Simulation summary

Within r2SCAN meta-GGA, a nickel dopant on an aluminum site in D03 triiron aluminide (1 in 8) is found to have a lattice constant a of 5.781 Å, a mean distance from the doped site to its 8 nearest neighbours of 2.429 Å and a change in volume per atom of -0.083 %.

hexagonal NbSe (niobium monoselenide) (P6̄m2) was studied in r2SCAN meta-GGA, where its lattice constant a equals 3.441 Å, its lattice constant c equals 3.476 Å, its density equals 8.006 g/cm³, its mean distance to the nearest neighbour equals 2.640 Å and its mean distance from Nb to its 6 nearest neighbours equals 2.640 Å.

Within r2SCAN meta-GGA, a cadmium dopant on an indium site in rhombohedral InGaZnO₄ (indium gallium zinc oxide) (R3m) (1 in 4) is found to have a lattice constant a of 3.318 Å, a lattice constant c of 25.77 Å, a mean distance from the doped site to its 6 nearest neighbours of 2.264 Å and a change in volume per atom of 0.501 %.

A molybdenum dopant on a ruthenium site in cubic ZnRuMnV (F4̄3m) (1 in 8) was studied in DFT (PBEsol) (remark: doubtful), where its lattice constant a equals 5.889 Å, its mean distance from the doped site to its 8 nearest neighbours equals 2.567 Å and its change in volume per atom equals 1.011 %.

Within r2SCAN meta-GGA, a rhodium dopant on an aluminum site (site 2 of 2) in D022 niobium trialuminide (1 in 27) is found to have a lattice constant a of 3.819 Å, a lattice constant c of 8.661 Å, a mean distance from the doped site to its 12 nearest neighbours of 2.766 Å and a change in volume per atom of 0.145 %.

Ta substituting for Nb (site 1 of 3) in Nb3MoAl2C2 (P3m1) (1 in 12) was studied in r2SCAN meta-GGA, where its lattice constant a equals 3.089 Å, its lattice constant c equals 13.76 Å, its mean distance from the doped site to its 3 nearest neighbours equals 2.160 Å and its change in volume per atom equals -0.125 %.

Within r2SCAN meta-GGA, a silver dopant on a magnesium site (next to 4 Mg and 12 Zn) in trigonal Zn₈IrMg₃ (P3m1) (1 in 9) is found to have a lattice constant a of 5.022 Å, a lattice constant c of 8.144 Å, a mean distance from the doped site to its 16 nearest neighbours of 2.988 Å and a change in volume per atom of -0.827 %.

Within r2SCAN meta-GGA, trigonal Zn₂Au₂Ba₃P₄ (P3̄m1) is found to have a lattice constant a of 4.322 Å and a lattice constant c of 16.55 Å.

A silicon dopant on a bismuth site in monoclinic BiMnSe₂I (C2/m) (25% Si) was studied in r2SCAN meta-GGA (remark: not the ground state), where its lattice constant a equals 13.55 Å, its lattice constant b equals 4.060 Å, its lattice constant c equals 10.22 Å, its mean distance from the doped site to its 5 nearest neighbours equals 2.774 Å and its change in volume per atom equals -0.654 %.

Within r2SCAN meta-GGA, an oxygen dopant on a nitrogen site in rhombohedral AlGa₃N₃P (R3m) (1 in 12) is found to have a lattice constant a of 6.727 Å, a lattice constant c of 8.271 Å, a mean distance from the doped site to its 4 nearest neighbours of 2.259 Å and a change in volume per atom of 1.150 %.

Within r²SCAN+D3(BJ), trigonal Sn₂Ge₂S₃Se₅ (P3m1) is found to have a lattice constant a of 3.650 Å and a lattice constant c of 24.23 Å.

orthorhombic NbV₂TiO₈ (Cmm2) was studied in r2SCAN meta-GGA, where its lattice constant a equals 6.483 Å, its lattice constant b equals 6.545 Å and its lattice constant c equals 5.937 Å.

tetragonal Zn₄Sc₃La (P4/mmm) was studied in r2SCAN meta-GGA, where its lattice constant a equals 4.869 Å and its lattice constant c equals 6.932 Å.

Within DFT (PBEsol), an aluminum dopant on an indium site (next to 4 Po) in triclinic In₂AgPo₃At (P1) (1 in 8) is found to have a lattice constant a of 4.536 Å, a lattice constant b of 7.763 Å, a lattice constant c of 7.945 Å, a mean distance from the doped site to its 4 nearest neighbours of 2.738 Å and a change in volume per atom of -1.296 %.

Within r2SCAN meta-GGA, K substituting for Ba in BaCa3Ir (R-3m) (1 in 7) is found to have a lattice constant a of 8.040 Å, a lattice constant c of 9.846 Å, a mean distance from the doped site to its 12 nearest neighbours of 4.007 Å and a change in volume per atom of 0.111 %.

Within r2SCAN meta-GGA, a phosphorus dopant on a germanium site (next to 3 Si and 1 Sn) in monoclinic ordered Sn₀.₁₂₅Ge₀.₂₅Si₀.₆₂₅ (Pm) (1 in 8) is found to have a lattice constant a of 6.879 Å, a lattice constant b of 3.972 Å, a lattice constant c of 6.883 Å, a mean distance from the doped site to its 4 nearest neighbours of 2.413 Å and a change in volume per atom of -0.821 %.

A nitrogen dopant on a carbon site (next to 6 Ta) in rhombohedral ordered Ta₀.₅Nb₀.₅C (R3̄m) (6.25% N) was studied in r2SCAN meta-GGA, where its lattice constant a equals 3.162 Å, its lattice constant c equals 30.98 Å, its mean distance from the doped site to its 6 nearest neighbours equals 2.295 Å and its change in volume per atom equals -0.162 %.

trigonal Al₃PdZr₃Ge₂ (P31m) was studied in r2SCAN meta-GGA, where its lattice constant a equals 6.822 Å and its lattice constant c equals 3.902 Å.

tetragonal AlZnAu₂La (I4̄m2) was studied in r2SCAN meta-GGA, where its lattice constant a equals 4.324 Å, its lattice constant c equals 11.23 Å, its density equals 9.894 g/cm³, its mean distance to the nearest neighbour equals 2.741 Å and its shortest distance between two atoms equals 2.587 Å.

Within r2SCAN meta-GGA, V2AlC (R3m) is found to have a lattice constant a of 2.882 Å, a lattice constant c of 19.75 Å, a density of 4.941 g/cm³, a mean distance to the nearest neighbour of 2.186 Å and a shortest distance between two atoms of 2.005 Å. When V2AlC (211 MAX phase, P63/mmc) is measured, the density is 4.8 g/cm³.

cadmium silicon diphosphide chalcopyrite was studied in r2SCAN meta-GGA, where its lattice constant a equals 5.694 Å and its lattice constant c equals 10.48 Å. In the lab, it shows a = 5.678, c = 10.431 Å (chalcopyrite, 298 K).

A tin dopant on a copper site in orthorhombic lanthanum copper oxide (1 in 4) was studied in r2SCAN meta-GGA, where its lattice constant a equals 5.574 Å, its lattice constant b equals 12.88 Å, its lattice constant c equals 5.741 Å, its mean distance from the doped site to its 4 nearest neighbours equals 2.025 Å and its change in volume per atom equals 8.151 %.

Within r2SCAN meta-GGA, hexagonal InCu₃Au₂ (P6̄2m) is found to have a lattice constant a of 4.946 Å, a lattice constant c of 4.346 Å, a density of 12.61 g/cm³, a mean distance to the nearest neighbour of 2.722 Å and a shortest distance between two atoms of 2.715 Å.

tetragonal Ag₂CuY₃ (P4/mmm) was studied in r2SCAN meta-GGA (remark: doubtful: the k-mesh, or the interpolation on it, may be too coarse), where its lattice constant a equals 3.556 Å and its lattice constant c equals 10.82 Å.

A nickel dopant on a ruthenium site in tetragonal RuMn₄Nb₅ (P4/mmm) (1 in 4) was studied in r2SCAN meta-GGA, where its lattice constant a equals 3.063 Å, its lattice constant c equals 15.41 Å, its mean distance from the doped site to its 14 nearest neighbours equals 2.865 Å and its change in volume per atom equals -0.399 %.

rhombohedral Sc₂SbTe (R3m) was studied in r2SCAN meta-GGA, where its lattice constant a equals 4.092 Å and its lattice constant c equals 21.41 Å.

Within r2SCAN meta-GGA, an indium dopant on an aluminum site in tetragonal Al₄CuMo (I4/mmm) (1 in 16) is found to have a lattice constant a of 6.211 Å, a lattice constant c of 5.535 Å, a mean distance from the doped site to its 10 nearest neighbours of 2.898 Å and a change in volume per atom of 1.612 %.

Zn substituting for Ag (site 4 of 4) in Ag4HgGe2S7 (Cc) (1 in 8) was studied in r2SCAN meta-GGA, where its lattice constant a equals 17.85 Å, its lattice constant b equals 6.885 Å, its lattice constant c equals 10.34 Å, its mean distance from the doped site to its 4 nearest neighbours equals 2.361 Å and its change in volume per atom equals -0.127 %.

Pb substituting for In (site 3 of 3) in Au2In3Sb (P-4m2) (8.33% Pb) was studied in r2SCAN meta-GGA, where its lattice constant a equals 4.718 Å, its lattice constant c equals 6.682 Å, its mean distance from the doped site to its 4 nearest neighbours equals 2.956 Å and its change in volume per atom equals 1.267 %.

Within r2SCAN meta-GGA, a strontium dopant on a barium site in hexagonal Cu₆Ba₂P₃ (P6̄2m) (1 in 6) is found to have a lattice constant a of 7.796 Å, a lattice constant c of 4.119 Å, a mean distance from the doped site to its 9 nearest neighbours of 3.261 Å and a change in volume per atom of -1.533 %.

Within DFT (PBEsol), orthorhombic GaCu₆Au (Amm2) is found to have a lattice constant a of 4.241 Å, a lattice constant b of 5.218 Å, a lattice constant c of 9.030 Å, a density of 10.77 g/cm³, a mean distance to the nearest neighbour of 2.563 Å and a mean distance from Au to its 12 nearest neighbours of 2.620 Å.

tetragonal Ti₃Hf₂CN₄ (I4mm) was studied in r2SCAN meta-GGA, where its lattice constant a equals 3.102 Å, its lattice constant c equals 22.01 Å, its density equals 8.914 g/cm³, its mean distance to the nearest neighbour equals 2.122 Å and its shortest distance between two atoms equals 2.047 Å.